Q: What does ωB97M-V//ωB97X-D3(BJ) give for the product complex of the gas-phase protolysis MoCp(CO)2(NO) + N2H4 → Mo(NH2NH)(CO)2(NO) + CpH (singlet state) (remark: not checked against measurements)?
A: The H(298 K) − ΣH(free reactants, 298 K) is 88.6 kJ mol⁻¹.

Q: What does ωB97M-V//ωB97X-D3(BJ) give for the pre-reactive complex for Al(CH3)3 + cyclo-(NHSiH2NHSiH2) → Al(NHSiH2NHSiH2CH3)(CH3)2 (gas phase) (singlet; second reactant: a molecular model of a silazane ring of two Si; surface modeled: silicon nitride) (remark: not checked against measurements; a structure keeps a stray imaginary mode)?
A: The H(298 K) − ΣH(free reactants, 298 K) is -86.2 kJ mol⁻¹.

Task: estimate the ωB97M-V//ωB97X-D3(BJ) result for the reactant complex of the gas-phase reaction Zr(N(CH3)2)4 + SiH3OH → Zr(N(CH3)2)3(OSiH3) + HN(CH3)2 (singlet; second reactant: a molecular model of a lone silanol, in its smallest model; surface modeled: silica) (remark: not checked against measurements).
Answer: H(298 K) − ΣH(free reactants, 298 K) -69.6 kJ mol⁻¹

Q: What does r²SCAN-D4//ωB97X-D3(BJ) give for the product complex for SiCl3(CH2CH2CH3) + Si(NH2)4 → SiCl2(NH2)(CH2CH2CH3) + SiCl(NH2)3 in the gas phase (singlet; second reactant: a molecular model of an amino group; surface modeled: silicon nitride) (remark: not checked against measurements)?
A: The H(298 K) − ΣH(free reactants, 298 K) is -43.5 kJ mol⁻¹.

Task: estimate the ωB97M-V//ωB97X-D3(BJ) result for the product complex of the vapor-phase ligand redistribution TaCl5 + AlH3 → TaHCl4 + AlH2Cl (singlet state) (remark: not checked against measurements).
Answer: H(298 K) − ΣH(free reactants, 298 K) -155.7 kJ mol⁻¹

Task: estimate the r²SCAN-D4//ωB97X-D3(BJ) result for the product complex of the gas-phase ligand exchange Cu(dmap)2 + SiH2Cl2 → Cu(dmap)Cl + SiH2ClOCH(CH2N(CH3)2)(CH3) (doublet; dmap: 1-dimethylamino-2-propoxide) (remark: not checked against measurements).
Answer: H(298 K) − ΣH(free reactants, 298 K) -122.6 kJ mol⁻¹

Q: What does ωB97M-V//ωB97X-D3(BJ) give for the reactant complex of the gas-phase ligand exchange Cu(Me-amd) + SiH3N(CH3)2 → Cu(N(CH3)2) + SiH3N(C(CH3)(NCH3))(CH3) (singlet; Me-amd: N,N'-dimethylacetamidinate) (remark: not checked against measurements)?
A: The H(298 K) − ΣH(free reactants, 298 K) is -115.7 kJ mol⁻¹.

Task: estimate the r²SCAN-D4//ωB97X-D3(BJ) result for the reactant complex of the gas-phase ligand exchange Rh(CH2CHCHCH2)Cp + Al(CH3)3 → Rh(CH2CHCHCH2)(CH3) + Al(CH3)2Cp (singlet state) (remark: not checked against measurements).
Answer: H(298 K) − ΣH(free reactants, 298 K) -41.2 kJ mol⁻¹

Task: estimate the PBE0-D3(BJ)//ωB97X-D3(BJ) result for the product complex for the gas-phase protonolysis reaction WF6 + H2O2 → W(OOH)F5 + HF (singlet state) (remark: not checked against measurements).
Answer: H(298 K) − ΣH(free reactants, 298 K) -17.5 kJ mol⁻¹

Q: What does PW6B95-D3(BJ)//ωB97X-D3(BJ) give for the reactant complex of the gas-phase oxidative addition CoCp(CO) + CH3CH2I → Co(C2H5)CpI(CO) (triplet) (remark: not checked against measurements)?
A: The H(298 K) − ΣH(free reactants, 298 K) is -29.8 kJ mol⁻¹.

Q: What does PW6B95-D3(BJ)//ωB97X-D3(BJ) give for an intermediate of the gas-phase ligand exchange NbCl5 + Al(N(CH3)2)3 → Nb(N(CH3)2)Cl4 + Al(N(CH3)2)2Cl (singlet, with both the old and the new bonds) (remark: not checked against measurements)?
A: The H(298 K) − ΣH(free reactants, 298 K) is -146.9 kJ mol⁻¹.

Q: What does PW6B95-D3(BJ)//ωB97X-D3(BJ) give for the product complex of the gas-phase protolysis RuCp2 + N2H4 → Ru(NH2NH)Cp + CpH (singlet state) (remark: not checked against measurements)?
A: The H(298 K) − ΣH(free reactants, 298 K) is 133.4 kJ mol⁻¹.

Q: What does PBE0-D3(BJ)//ωB97X-D3(BJ) give for the product complex (PC) for the abstraction MoOCl3(g) + CH3(g) → MoOCl2(g) + CH3Cl(g) (triplet state) (remark: not checked against measurements)?
A: The H(298 K) − ΣH(free reactants, 298 K) is -64.5 kJ mol⁻¹.

Task: estimate the ωB97M-V//ωB97X-D3(BJ) result for the pre-reactive complex for gas-phase ligand exchange between YCl3 and Si2H6 to form YHCl2 and SiH3SiH2Cl (singlet state) (remark: not checked against measurements).
Answer: H(298 K) − ΣH(free reactants, 298 K) -47.4 kJ mol⁻¹

Q: What does PBE0-D3(BJ)//ωB97X-D3(BJ) give for an intermediate of the gas-phase ligand exchange Ni(tmeda)Cl2 + AlH3 → NiH(tmeda)Cl + AlH2Cl (triplet, with both the old and the new bonds; tmeda: tetramethylethylenediamine) (remark: not checked against measurements)?
A: The H(298 K) − ΣH(free reactants, 298 K) is -139.4 kJ mol⁻¹.

Q: What does PW6B95-D3(BJ)//ωB97X-D3(BJ) give for the product complex of the vapor-phase ligand redistribution CuCl + AlI3 → CuI + AlClI2 (singlet state) (remark: not checked against measurements)?
A: The H(298 K) − ΣH(free reactants, 298 K) is -230.4 kJ mol⁻¹.

Q: What does ωB97M-V//ωB97X-D3(BJ) give for the product complex of the gas-phase protolysis MoH2Cp2 + N2H4 → MoH(NH2NH)Cp2 + H2 (singlet state) (remark: not checked against measurements)?
A: The H(298 K) − ΣH(free reactants, 298 K) is 158.5 kJ mol⁻¹.

Task: estimate the PBE0-D3(BJ)//ωB97X-D3(BJ) result for the encounter complex of NbI5 and SiCl2 preceding the gas-phase insertion that yields Nb(SiCl2I)I4 (singlet state) (remark: not checked against measurements).
Answer: H(298 K) − ΣH(free reactants, 298 K) -61.7 kJ mol⁻¹

Q: What does ωB97M-V//ωB97X-D3(BJ) give for the pre-reactive complex for gas-phase ligand exchange between MoOF4 and AlH3 to form MoH(O)F3 and AlH2F (singlet state) (remark: not checked against measurements)?
A: The H(298 K) − ΣH(free reactants, 298 K) is -51.3 kJ mol⁻¹.

Task: estimate the PW6B95-D3(BJ)//ωB97X-D3(BJ) result for the product complex of the gas-phase ligand exchange Ti(N(CH3)2)4 + Al(CH3)3 → Ti(N(CH3)2)3(CH3) + Al(N(CH3)2)(CH3)2 (singlet) (remark: not checked against measurements).
Answer: H(298 K) − ΣH(free reactants, 298 K) -114.4 kJ mol⁻¹

Q: What does r²SCAN-D4//ωB97X-D3(BJ) give for the pre-reaction complex of the gas-phase reaction HfI4 + SiH(OSiH3)3 → HfHI3 + SiI(OSiH3)3 (singlet; second reactant: a molecular model of a hydride; surface modeled: silica) (remark: not checked against measurements)?
A: The H(298 K) − ΣH(free reactants, 298 K) is -20.5 kJ mol⁻¹.

Q: What does ωB97M-V//ωB97X-D3(BJ) give for the encounter complex in the gas-phase addition reaction of MoOCl4 with NH3 yielding Mo(NH2)(OH)Cl4 (singlet state) (remark: not checked against measurements)?
A: The H(298 K) − ΣH(free reactants, 298 K) is -59.6 kJ mol⁻¹.

Q: What does ωB97M-V//ωB97X-D3(BJ) give for the reactant complex of the gas-phase protolysis Cu(iPr-amd) + CH3OH → Cu(CH3O) + HiPr-amd (singlet; HiPr-amd: N,N'-diisopropylacetamidine, iPr-amd: N,N'-diisopropylacetamidinate) (remark: not checked against measurements)?
A: The H(298 K) − ΣH(free reactants, 298 K) is -86.9 kJ mol⁻¹.

Task: estimate the ωB97M-V//ωB97X-D3(BJ) result for the pre-reaction complex of the gas-phase reaction HF + Si(OCH3)(OSiH3)3 → CH3OH + SiF(OSiH3)3 (singlet; second reactant: a molecular model of a methoxy group; surface modeled: silica) (remark: not checked against measurements).
Answer: H(298 K) − ΣH(free reactants, 298 K) -34.1 kJ mol⁻¹